{"compound": "CdBi6Te4", "space_group": "P3m1, trigonal", "method": "r2SCAN+rVV10", "density [g/cm3]": 8.32, "atomisation energy per atom [eV per atom]": 2.61, "N(E_F) [per eV per atom]": 0.105}
{"compound": "C14 Laves phase Mg2Dy", "method": "DFT (r2SCAN)", "density [g/cm3]": 4.54, "decomposition energy ΔE_d (compound minus competing phases) [meV per atom]": 1, "N(E_F) [per eV per atom]": 0.92}
{"compound": "Cd7Sr6K2Ge39", "space_group": "R3, rhombohedral", "method": "r2SCAN+rVV10", "density [g/cm3]": 5.42, "decomposition energy ΔE_d (compound minus competing phases) [meV per atom]": 69, "atomisation energy per atom [eV per atom]": 3.52}
{"compound": "AlY2Si", "space_group": "Amm2, orthorhombic", "method": "DFT (PBEsol)", "density [g/cm3]": 4.24, "decomposition energy ΔE_d (compound minus competing phases) [meV per atom]": -2, "N(E_F) [per eV per atom]": 0.71}
{"compound": "MgBe4Se4S", "space_group": "R3m", "method": "r2SCAN+rVV10", "density [g/cm3]": 3.74, "decomposition energy ΔE_d (compound minus competing phases) [meV per atom]": 52, "atomisation energy per atom [eV per atom]": 4.18}
{"compound": "Ga4BeNiNa2As3", "space_group": "R3m, rhombohedral", "method": "DFT (PBEsol)", "density [g/cm3]": 4.94, "decomposition energy ΔE_d (compound minus competing phases) [meV per atom]": 17, "N(E_F) [per eV per atom]": 0.08}
{"compound": "Mg2ErS3", "space_group": "P-3m1, trigonal", "method": "DFT (r2SCAN)", "density [g/cm3]": 4.66, "decomposition energy ΔE_d (compound minus competing phases) [meV per atom]": 78, "N(E_F) [per eV per atom]": 0.19}
{"compound": "ScBiTe3", "space_group": "C2/c, monoclinic", "method": "r2SCAN+D4", "density [g/cm3]": 6.19, "decomposition energy ΔE_d (compound minus competing phases) [meV per atom]": 38}